First-principles data

At the RPBE ΔSCF on r2SCAN+rVV10 geometries level, an S atom (in F3S; bonded to 3 F, and to Ir of the surface) of reacted SF6 (split into F3S (on Ir) and 3 × F (on Ir)) on bare Ir(111) (coverage 0.98 per nm²) (remark: not checked against measurements; other products may be lower) shows a ΔBE(S 2p3/2) vs. S bonded to 6 F in gas-phase SF₆, after adding the work function Φ of the adsorbate-free surface of -6.35 eV.
According to HSE06 ΔSCF on r2SCAN+rVV10 geometries, an S atom (in C2H5S; bonded to C, and to Si of the surface; accepting an H bond from O) of the adsorbed product of the step OH* + EtSH → SEt* + H2O on (101) surface of α-cristobalite SiO₂ with a single-silanol density of 4.9 nm⁻² (coverage 0.61 per nm²) (remark: not checked against measurements; the product may have lower forms) has a S 2p3/2 XPS chemical shift with respect to gaseous ethanethiol (S bonded to H and C) of -0.64 eV.
According to r2SCAN ΔSCF on r2SCAN+rVV10 geometries, an S atom (bonded to 3 W of the surface) of reacted thiophene (split into C4H4 (on W) and S (on W)) on W(110) (clean surface) (coverage 0.88 per nm²) (remark: not checked against measurements; other products may be lower) has a core-level S 2p3/2 binding-energy shift (relative to S bonded to 2 C in gaseous thiophene, after adding the adsorbate-free surface's work function) of -3.30 eV, an initial-state part of the S 2p3/2 shift (relative to S bonded to 2 C in gaseous thiophene, after adding the adsorbate-free surface's work function) of 0.18 eV and a final-state (screening) part of the S 2p3/2 shift (relative to S bonded to 2 C in gaseous thiophene, after adding the adsorbate-free surface's work function) of -3.48 eV.
According to r2SCAN ΔSCF on r2SCAN+rVV10 geometries, an S atom (bonded to H and C, and to Zr of the surface; donating an H bond to O) of intact adsorbed EtSH on hydroxylated monoclinic ZrO2(-111), with 4.5 bridging OH per nm² (coverage 0.75 per nm²) (remark: not checked against measurements; at best metastable, as a reacted form is lower) has a S 2p3/2 XPS chemical shift with respect to gaseous ethanethiol (S bonded to H and C) of -1.02 eV, an initial-state part of the S 2p3/2 shift (relative to S bonded to H and C in gaseous EtSH) of 0.56 eV and a final-state (screening) part of the S 2p3/2 shift (relative to S bonded to H and C in gaseous EtSH) of -1.58 eV.